Simulation summary

formula  space group  functional  energy relative to the WC type structure [meV/atom]
TaN  P63/mmc  MACE-MPA-0 (machine-learned potential)  95.70